Calculated properties

PBEsol on HSE06 geometries predicts that a hydrogen interstitial complexed with a sulfur-on-arsenic substitution in GaAs (charge +1, spin 1/2, about C3v symmetry, nucleus: Ga with 4 As at 2.44 to 2.45 Å, 6.78 Å from the atom with the most spin, mean of 3 alike) (remark: this charge is never the stable one) has a Voronoi spin population of the atom of 0.017 electrons.